[r²SCAN] Au4Ge3Sr2Zn (P-4m2), neutral missing Ge atom (5-fold site), supercell of 30 atoms: average outward movement of the atoms coordinating the defect site = -0.043 Å, maximum change in position of a host atom = 0.312 Å
[r²SCAN] ordered Sn0.375Ge0.625 (Cm), neutral missing Ge atom (site 2 of 5), supercell of 32 atoms: average outward movement of the atoms coordinating the defect site = -0.277 Å, maximum change in position of a host atom = 0.626 Å
[r²SCAN] RuTiZn (I4mm), neutral missing Ru atom, supercell of 27 atoms: average outward movement of the atoms coordinating the defect site = -0.017 Å, maximum change in position of a host atom = 0.120 Å
[r²SCAN] AuCuPt4 (P4/mmm), neutral antisite Au on the Pt sublattice (next to 4 Cu and 8 Pt), supercell of 24 atoms: average outward movement of the atoms coordinating the defect site = 0.019 Å, maximum change in position of a host atom = 0.051 Å
[r²SCAN] CdHg3Te6Zn2 (Pm), neutral missing Zn atom (site 1 of 2), supercell of 24 atoms: average outward movement of the atoms coordinating the defect site = -0.129 Å, maximum change in position of a host atom = 0.217 Å
[r²SCAN] ordered W0.5Mo1.5N (P-4m2), neutral missing Mo atom (site 2 of 3), supercell of 24 atoms: average outward movement of the atoms coordinating the defect site = -0.020 Å, maximum change in position of a host atom = 0.166 Å
[r²SCAN] AgCuGeHgSe4 (I-4), neutral missing Ge atom, supercell of 32 atoms: average outward movement of the atoms coordinating the defect site = -0.195 Å, maximum change in position of a host atom = 0.623 Å
[r²SCAN] CuPtTi2 (P4/mmm), neutral missing Cu atom, supercell of 32 atoms: average outward movement of the atoms coordinating the defect site = -0.028 Å, maximum change in position of a host atom = 0.074 Å
[r²SCAN] HfIrRh2 (P4/mmm), neutral missing Hf atom, supercell of 32 atoms: average outward movement of the atoms coordinating the defect site = -0.073 Å, maximum change in position of a host atom = 0.093 Å
[r²SCAN] ordered Cd0.25Zn0.75S0.75Se0.25 (P3m1), neutral antisite Zn on the Cd sublattice (next to 4 S), supercell of 48 atoms: average outward movement of the atoms coordinating the defect site = -0.163 Å, maximum change in position of a host atom = 0.195 Å
[r²SCAN] Cd2HgTe3 (P-4m2), neutral missing Te atom (site 2 of 3), supercell of 24 atoms: average outward movement of the atoms coordinating the defect site = -0.195 Å, maximum change in position of a host atom = 2.075 Å
[r²SCAN] C2MoTaV (R3m), neutral missing Mo atom, supercell of 35 atoms: average outward movement of the atoms coordinating the defect site = -0.006 Å, maximum change in position of a host atom = 0.065 Å
[r²SCAN] GaRh4TiZn2 (P4/mmm), neutral antisite Zn on the Ga sublattice, supercell of 32 atoms: average outward movement of the atoms coordinating the defect site = 0.020 Å, maximum change in position of a host atom = 0.025 Å
[r²SCAN] CoNbP (P31m), neutral missing P atom (9-fold site), supercell of 27 atoms: average outward movement of the atoms coordinating the defect site = -0.098 Å, maximum change in position of a host atom = 0.379 Å
[HSE] Mg3Cd4S4Se3 (P1), neutral Se vacancy (next to 3 Cd and 1 Mg), 28-atom cell: average outward movement of the atoms coordinating the defect site = -0.327 Å, maximum change in position of a host atom = 0.566 Å
[r2SCAN+rVV10] W2CrS4Se2 (P3m1), neutral S vacancy (site 3 of 4), 36-atom cell: average outward movement of the atoms coordinating the defect site = -0.068 Å, maximum change in position of a host atom = 0.208 Å
[GGA-PBEsol] ordered In0.5Al0.5P0.875As0.125 (Pm), neutral missing Al atom (site 4 of 4), supercell of 32 atoms: average outward movement of the atoms coordinating the defect site = -0.218 Å, maximum change in position of a host atom = 0.402 Å
[r²SCAN] ordered Hg0.25Zn0.75Se0.25Te0.75 (Amm2), neutral missing Te atom (next to 1 Hg and 3 Zn), supercell of 32 atoms: average outward movement of the atoms coordinating the defect site = -0.217 Å, maximum change in position of a host atom = 1.991 Å
[r²SCAN] InAlAsSb (R3m), neutral In vacancy (next to 1 As and 3 Sb), 32-atom cell: average outward movement of the atoms coordinating the defect site = -0.417 Å, maximum change in position of a host atom = 0.473 Å
[r²SCAN] Sc5Rh2Au (Fmmm), neutral Au vacancy, 32-atom cell: average outward movement of the atoms coordinating the defect site = 0.055 Å, maximum change in position of a host atom = 0.222 Å
[HSE] Al3As5Ga4P2 (Cm), neutral antisite As on the Ga sublattice (site 4 of 4), supercell of 42 atoms: average outward movement of the atoms coordinating the defect site = 0.134 Å, maximum change in position of a host atom = 0.163 Å
[r²SCAN] BiGaIn6 (P4/mmm), neutral antisite Bi on the Ga sublattice, supercell of 32 atoms: average outward movement of the atoms coordinating the defect site = 0.097 Å, maximum change in position of a host atom = 0.197 Å
[GGA-PBEsol] MgPd4Sb (C2/m), neutral antisite Sb on the Pd sublattice (next to 2 Mg, 7 Pd and 3 Sb), supercell of 36 atoms: average outward movement of the atoms coordinating the defect site = 0.076 Å, maximum change in position of a host atom = 0.328 Å
[r²SCAN] Pt2ScZn (P6_3/mmc), neutral antisite Sc on the Pt sublattice, supercell of 32 atoms: average outward movement of the atoms coordinating the defect site = 0.059 Å, maximum change in position of a host atom = 0.267 Å
[r²SCAN] CuLa2Pd2 (Immm), neutral missing La atom, supercell of 40 atoms: average outward movement of the atoms coordinating the defect site = -0.076 Å, maximum change in position of a host atom = 0.479 Å
[r²SCAN] AgAl3Au4Ca2 (P-4m2), neutral missing Au atom (site 1 of 3), supercell of 30 atoms: average outward movement of the atoms coordinating the defect site = -0.260 Å, maximum change in position of a host atom = 0.282 Å
[r²SCAN] In7P5Sb2 (P1), neutral P vacancy (site 4 of 5), 28-atom cell: average outward movement of the atoms coordinating the defect site = -0.171 Å, maximum change in position of a host atom = 0.559 Å
[r²SCAN] Ag2Ba3Mg (P4/mmm), neutral antisite Ag on the Mg sublattice, supercell of 24 atoms: average outward movement of the atoms coordinating the defect site = -0.042 Å, maximum change in position of a host atom = 0.092 Å
[r²SCAN] I6LaRbTl2 (R3), neutral missing Tl atom (site 2 of 2), supercell of 30 atoms: average outward movement of the atoms coordinating the defect site = 0.061 Å, maximum change in position of a host atom = 0.218 Å
[r²SCAN] Na2In2GeSe6 (Cc), neutral Se vacancy (site 5 of 6), 44-atom cell: average outward movement of the atoms coordinating the defect site = -0.081 Å, maximum change in position of a host atom = 0.580 Å
[r²SCAN] AlCuIrPt (F-43m), neutral missing Ir atom, supercell of 32 atoms: average outward movement of the atoms coordinating the defect site = -0.085 Å, maximum change in position of a host atom = 0.127 Å
[r²SCAN] CrNi2 (I4/mmm), neutral missing Ni atom, supercell of 27 atoms: average outward movement of the atoms coordinating the defect site = -0.021 Å, maximum change in position of a host atom = 0.043 Å